{"compound": "ordered Na0.5Li0.5TaO3", "space_group": "R3", "system": "Sn incorporated on the Ta sublattice (Sn_Ta) (site 2 of 2), site fraction 1/8", "method": "GGA-PBEsol", "remark": "doubtful", "energy of substitution [eV]": 6.71}
{"compound": "AgAlS2", "space_group": "P3m1", "system": "(11-20) surface, 8.7 Å film", "method": "GGA-PBE", "remark": "doubtful: it includes the strain energy of another functional's geometry", "surface formation energy [J m-2]": 0.36}
{"compound": "Ag", "system": "film with its surfaces parallel to the (111) planes, thickness of about 9 Å, with substitution of the outermost Ag by Cu", "method": "r2SCAN meta-GGA", "D(E) averaged from about 0.2 eV below to about 0.2 eV above EF [states/eV per atom]": 0.297}
{"compound": "ferroelectric LiNbO3", "system": "(11-20) surface, d_slab = 10.3 Å", "method": "revTPSS", "VBM depth below vacuum [eV]": 6.93}
{"compound": "YScIn2N4", "space_group": "R-3m", "method": "GGA-PBEsol", "a-axis length [Å]": 3.331, "c [Å]": 31.55, "crystal density [g/cc]": 6.896, "mean distance to the closest neighbouring atom [Å]": 2.318, "closest atom–atom distance [Å]": 2.272}
{"compound": "In4GaP5", "space_group": "R3m", "system": "(11-20) surface, 4.1 Å film", "method": "HSE06+D3(BJ)-ATM", "electron affinity χ [eV]": 3.38}
{"compound": "marcasite-type RuAs2", "space_group": "Pnnm", "system": "(100) surface, 13.6 Å film", "method": "HSE06 hybrid DFT", "remark": "doubtful: the step to a band edge, which was taken from another method's bands, may not hold here", "calculated Eg [eV]": 0.00, "experiment": "bulk RuAs2 (Pnnm): optical gap 0.8 eV (300 K, direct, approximate)"}
{"compound": "ordered Ta0.5Nb0.5P", "space_group": "Cm", "system": "(0 1 0) surface, d_slab = 6.7 Å", "method": "PET-OMat-S (machine-learned potential)", "surface formation energy [J m-2]": 2.58}